| Crystal | Space group | System | lab value | Theory | Remark | Result |
|---|---|---|---|---|---|---|
| Mo2Zn2C | P63/mmc | - | - | PBEsol | - | formation energy 0.05 eV/atom |
| Na3La3S3Te2Se | Cm | - | - | PBEsol | - | lowest optical phonon at the zone centre (negative if imaginary) 54.75 cm⁻¹; mean electronic relative permittivity 6.327; long-wavelength refractive index (mean over directions) 2.515 |
| AuCa2Pd | P4/mmm | - | - | r2SCAN | - | resistivity at 300 K 11.0 μΩ cm |
| Cd3HgS2Se2 | R3m | shear strain of +2.25% between the [0001] and [11-20] directions | - | r2SCAN | - | energy relative to the unstrained cell 0.573 meV/atom; shear stress 0.300 GPa |
| Al2In4P3Sb3 | P3m1 | - | - | MACE-MPA-0 (machine-learned potential) | - | elastic constant C44 19.22 GPa; Poisson's ratio (Hill average) 0.321; Vickers hardness (empirical estimate) 3.349 GPa; longitudinal speed of sound in a polycrystal 4.264 km/s; transverse speed of sound in a polycrystal 2.191 km/s; elastic Debye temperature 237.5 K |
| As2S2Se | R-3m | - | - | rVV10 | - | elastic constant C13 23.25 GPa; elastic constant C33 46.63 GPa; elastic constant C44 22.80 GPa; Poisson's ratio (Hill average) 0.245 |
| N2Sr3 | C2/m | - | N2Sr3 (phase not stated): formation enthalpy = -93.4 kcal/mol (298 K) | optPBE-vdW | - | formation energy -0.65 eV/atom |
| Ge3S2Se4 | P-3m1 | - | - | BEEF-vdW | without LO-TO splitting | highest zone-center phonon 361 cm-1 |